DFT results

compound; symmetry; system; method; result
CdIr2Se4; Fd-3m; no spin; r2SCAN meta-GGA; average volume per atom 22 Å³ per atom
cubic Cs2LuInF6; Fm-3m; -; HSE06 hybrid DFT; calculated energy gap 4.8 eV
orthorhombic VMnSi; Pnma; double counting: fixed, kelvin: 600; PBEsol+DMFT at 600 K with a fixed double counting; "percentage of magnetic-ion-derived states at the poorer edge of the DMFT gap E_g, reported as 0 if E_g is zero or set by a wide band 0.0 %; average long-lived magnetic moment of the Mn atoms from DMFT 1.6 μB"
W3MoS4I4; R3m; -; HSE06 hybrid DFT; calculated minimum direct band gap 1.95 eV